Computed values

HSE06, as a correction to r2SCAN+rVV10 gives the Ba₃Sr₄O₇ (107) surface in Immm a HSE06 depth of the valence band maximum below the vacuum level of 3.97 eV and an EA (HSE06) of 0.14 eV.
HSE06, as a correction to r2SCAN+rVV10 gives the (01-12) surface of delafossite AgInO2 in R-3m a HSE06 depth of the valence band maximum below the vacuum level of 6.24 eV and a hybrid-functional (HSE06) electron affinity at the most stable facet of 4.54 eV.
HSE06, as a correction to r2SCAN+rVV10 gives the ThHOCl (0001) surface in R-3m a HSE06 depth of the valence band maximum below the vacuum level of 8.40 eV and a hybrid-functional (HSE06) electron affinity at the most stable facet of 3.21 eV.
HSE06, as a correction to r2SCAN+rVV10 gives the CsPrHgSe₃ (010) surface in Cmcm (remark: 4f levels left out) a HSE06 depth of the valence band maximum below the vacuum level of 3.67 eV and a hybrid-functional (HSE06) electron affinity at the most stable facet of 1.38 eV.